DFT results

Q: What does r2SCAN give for BaScZn₂ [P4/mmm, #123]?
A: The formation energy per atom is -0.22 eV per atom.

Task: estimate the r²SCAN+rVV10 result for K₃Pb₂NpTe₆ [C2/m, #12].
Answer: formation energy per atom -0.95 eV per atom

Q: What does r²SCAN+rVV10 give for Rb2OsBr4Cl2 [C2/m]?
A: The formation energy per atom is -1.20 eV per atom.

Q: What does r2SCAN give for Ta₂VPt [P4₂/mmc, #131]?
A: The formation energy per atom is -0.45 eV per atom.

Q: What does r2SCAN give for ZrCu₆In₆ [Immm, #71]?
A: The formation energy per atom is -0.13 eV per atom.

Task: estimate the r²SCAN+rVV10 result for Cs10O3Br4 [I4/mmm].
Answer: formation energy per atom -1.57 eV per atom

Task: estimate the r2SCAN result for Ca₂MgPd₃As₄ [P4̄m2, #115].
Answer: formation energy per atom -0.82 eV per atom

Q: What does r2SCAN give for Zr₃Zn₂Ga [Cmmm, #65]?
A: The formation energy per atom is -0.40 eV per atom.

Q: What does r2SCAN give for Ca2Pd3Al [R-3m]?
A: The formation energy per atom is -0.82 eV per atom.

Task: estimate the r²SCAN+rVV10 result for RbInSe2 [C2/c].
Answer: formation energy per atom -1.12 eV per atom

Task: estimate the r2SCAN result for Y3Co5B2 [P4/mbm].
Answer: formation energy per atom -0.20 eV per atom

Q: What does r²SCAN+rVV10 give for La2Pt2Te [I4/mmm]?
A: The formation energy per atom is -1.31 eV per atom.

Q: What does r2SCAN give for Cs3Na2ZnF9 [P-3m1]?
A: The formation energy per atom is -2.53 eV per atom.

Task: estimate the r2SCAN result for Na₃Er₃TeS₈ [R3̄m, #166].
Answer: formation energy per atom -1.71 eV per atom

Q: What does r2SCAN give for antiperovskite Sc₃TlC?
A: The formation energy per atom is -0.76 eV per atom.

Q: What does r2SCAN give for La₃IrGa₃Sn₂ [P6̄2m, #189]?
A: The formation energy per atom is -0.77 eV per atom.